Q: What does r²SCAN+rVV10 give for the band of the O-H stretch of weakly hydrogen-bonded OH bonded to Si (2 modes per cell) at the reacting site before the step O-HfCl3* + HCOOH → O-HfCl2(O2CH)* + HCl (earlier: HfCl4 binds at O-H and loses Cl as HCl) on α-cristobalite SiO2(101) surface with 4.9 single silanol groups per nm² (1.6 nm² cell) (remark: such values missed their lab check in r2SCAN+rVV10)?
A: The intensity-weighted band centre (harmonic) is 3780 cm^-1 and the harmonic frequency with H replaced by D is 2754 cm^-1.

Task: estimate the rev-vdW-DF2 result for the band of the bend of NH bonded to two Si (the 2nd highest in wavenumber of 4 such; one mode per cell) at the reacting site after the step N-H* + SiCl4 → N-SiCl3* + HCl on (0001)-oriented β-Si3N4 with 6.0 NH2 and 6.0 NH surface species per nm² (1.5 nm² cell) (remark: such values missed their lab check in r2SCAN+rVV10; the product may have lower forms).
Answer: harmonic frequency 1201 cm^-1